The reaction SiH3(g) + Cl* → SiH3Cl(g) (abstraction by a radical) at a surface Si atom on Cl-terminated Si(111) (computational cell spanning 1.15 nm^2) was studied in r2SCAN+rVV10 (remark: so low a frequency is only rough), where its lower bound on the imaginary frequency of the transition state equals 194 cm-1.